Calculated properties

Compound, Symmetry, Functional, Result
Co(CO3)(O2), P1, r2SCAN+U+rVV10, hole effective mass along b 1.7 m_0; hole band mass in a direction inclined at 2° to [100] 5.0 m_0; mh at 2° to the (001) plane normal 45 m_0
Cl3MoS2, P21/c, r2SCAN+U+rVV10, hole effective mass along b 1.3 m_0; effective mass of holes at an angle of 31° to [101] 11 m_0; effective mass of holes at an angle of 12° to [10−1] 14 m_0
CrNO, C2/m, r²SCAN, hole eff. mass (6° from bc-plane normal) 0.27 m_0; hole effective mass along b 2.0 m_0; effective hole mass along a direction tilted 6° from the c axis 2.3 m_0
Br8Fe2Li, P-1, r2SCAN+U+rVV10, effective mass of holes at an angle of 15° to [110] 2.5 m_0; effective mass of holes at an angle of 20° to [01−1] 10 m_0; effective mass of holes at an angle of 15° to [1−1−1] 13 m_0
KCu2(SO4)2(OH)2, C2/m, r²SCAN, hole band mass in a direction inclined at 7° to [100] 3.1 m_0; hole effective mass along b 3.6 m_0; mh at 7° to the (001) plane normal 19 m_0
BiCs3F7, Cm, r²SCAN, hole effective mass along a 6.0 m_0; hole effective mass along b 28 m_0
Na3Co2PdO6, C2, r2SCAN+U, hole effective mass along b 18 m_0; hole band mass in a direction inclined at 3° to [100] 21 m_0; mh at 3° to the (001) plane normal 45 m_0
BrCl4FePb, P-1, r2SCAN+U+rVV10, effective mass of holes at an angle of 15° to [11−1] 1.9 m_0; effective mass of holes at an angle of 8° to [111] 4.7 m_0; effective mass of holes at an angle of 7° to [1−10] 7.2 m_0
KLiBiF6, P-31c, r²SCAN, hole effective mass mh* in the (001) plane 8.7 m_0
Ca5F2N4Ta, Amm2, r²SCAN, mh* (∥ c) 1.1 m_0; hole effective mass along b 2.5 m_0; hole effective mass along a 6.1 m_0